compound, case, theory, remark, result
interstitial H in amorphous In-Al-Zn oxide (In:Al:Zn = 3:1:2), "18 sampled sites that can trap electrons, Fermi level at the conduction band minimum", DD-PBE0, a learned potential made the glass; not checked against measurements, share of sites whose stable charge is +1 89 %; share of sites whose stable charge is -1 11 %
"V_O filled by one H in amorphous In-W-O, In:W = 14:1", "10 sampled sites that can trap electrons, Fermi level at the conduction band minimum", DD-PBE0, "a learned potential made the glass; not checked against measurements; single trapped electrons weren't searched, and may be lower in hybrids", share of sites whose stable charge is +1 100 %
"V_O filled by one H in amorphous In-La-O, In:La = 5:1", "5 sampled sites that can trap electrons, Fermi level at the conduction band minimum", HSE06 (relaxed in HSE06), a learned potential made the glass; not checked against measurements, share of sites whose stable charge is +1 100 %
"V_O filled by one H in amorphous In-Sb-O, In:Sb = 5:1", "6 sampled sites that can trap electrons, Fermi level at the conduction band minimum", HSE06, a learned potential made the glass; not checked against measurements, share of sites whose stable charge is +1 100 %